formula	symmetry	system	method	result
trigonal Al3As2Sb	P3m1, no. 156	(11-20) surface, 6.3 Å film	HSE06@PBE	electron affinity χ 4.8 eV
monoclinic Al4N5Y	C2/m, no. 12	(100) surface, 8.7 Å film	r²SCAN	electron affinity χ 4.9 eV
trigonal ordered Sn0.25Si0.25Ge0.5	P3m1, no. 156	-	rev-vdW-DF2	density of states N(E) averaged over approximately E_F ± 0.4 eV 0.106 states/eV per atom
zinc-blende AlP	F-43m, no. 216	(110) surface, 3.9 Å film	HSE06@PBE	VBM depth below vacuum 6.5 eV
monoclinic HfSe6Sn2	C2/m, no. 12	free-standing 2D crystal, 1 layer	GGA-PBE	electron affinity χ 5.6 eV
orthorhombic Hg2Te3Zn	Imm2, no. 44	(010) surface, 13.8 Å film	GGA-PBE	VBM depth below vacuum 5.0 eV
orthorhombic Co2Mn2N	Cmmm, no. 65	O-on-N substitution, 1 in 5	HSE03	net magnetic moment of the simulation cell (spin only) 49.74 Bohr magnetons; largest local magnetic moment (spin contribution) 3.068 Bohr magnetons
Hf5CP2N2	Cm	-	PET-OMat-S (machine-learned potential)	heat of formation -1.2 eV per atom